First-principles data

Formula, Space group, Case, measured, Functional, Result
orthorhombic lutetium tungstate, -, (100) slab, -, r²SCAN, E_surf 0.4 J m⁻²
Al2TiO5 (aluminum titanate), Cc, temperature: 300, "Al2TiO5 (tialite, Cmcm): thermal conductivity = 2 W/(m K) (ceramic, sintered at 1500 C, density only 2.9-3.0 g/cm3)", HSE06, "component of the lattice thermal conductivity tensor along c at room temperature (DFT-HSE06, BTE) 11.54 W/(m·K)"
SnTi3C2 MAX phase, P63/mmc, -, -, r²SCAN, compression modulus 170 GPa
WRuYO6, Pna21, -, -, r²SCAN, shear modulus of elasticity 83 GPa; elastic modulus 216 GPa
Zn5CdTl4Te8, C2, temperature: 300, -, r²SCAN, LTC in the direction of easiest heat flow at room temperature from the phonon Boltzmann equation at the r2SCAN level 0.51 W/(m·K); r2SCAN-BTE orientationally averaged lattice thermal conductivity at room temperature in the isotopically pure limit 0.44 W/(m·K); four-phonon scattering fraction for heat-carrying modes at room temperature from the Boltzmann transport equation with r2SCAN 20.2 %; thermal-conductivity-weighted median phonon mean free path at room temperature from r2SCAN BTE calculations 27.4 nm; κ_lat along the a axis at room temperature from the phonon Boltzmann equation in r2SCAN 0.41 W/(m·K); BTE-calculated b-direction phonon thermal conductivity κph at room temperature in r2SCAN 0.41 W/(m·K)
Hf2Ta2C2AsP, P-6m2, -, -, r²SCAN, E_f -1.0 eV/atom
Al3CuSb2Te2, Pmc21, (010) slab, -, r²SCAN, E_surf 0.2 J m⁻²
Ge3Ir2Te3, R-3, -, -, "Meep, on r2SCAN with the gap of HSE06", wire-grid polarizer extinction ratio at 365 nm 51.9 dB; wire-grid transmittance T at λ = 365 nm 52 %
NdSb2 (neodymium diantimonide), Cmce, -, -, r2SCAN with the coupling to phonons, electronic specific heat coefficient γ calculated with r2SCAN 2.65 mJ/(mol K²)
LuHfZr4GeTaO16, P2221, temperature: 300, -, "Boltzmann equation in PET-MAD, on a structure that the potential relaxed and DFT didn't", "coherence fraction κC/κL at room temperature (MLIP, BTE) 34.56 %; fractional four-phonon scattering rate Γ4/Γ_tot of heat-carrying phonons at room temperature from the Boltzmann transport equation (BTE) using an ML interatomic potential 6.6 %; κ-weighted median phonon MFP (MLIP, BTE, 300 K) 6.7 nm; MLIP lattice thermal conductivity in the a direction at room temperature from the phonon BTE 2.62 W/(m·K); lattice contribution to the thermal conductivity along b at room temperature (Boltzmann transport, ML interatomic potential) 1.46 W/(m·K); c-axis lattice thermal conductivity at room temperature from the Boltzmann transport equation with a machine-learned potential 1.94 W/(m·K)"
Bi3Te4, R-3m, -, -, r2SCAN+rVV10, crystallographic density Dx 7.83 g/cc; energy above the convex hull of competing phases 68 meV atom⁻¹; cohesive energy 2.71 eV/atom; density of states at the Fermi level 0.47 per eV per atom
CuTiO3, Cc, -, -, r2SCAN+U, shear modulus of elasticity 54 GPa; elastic modulus 146 GPa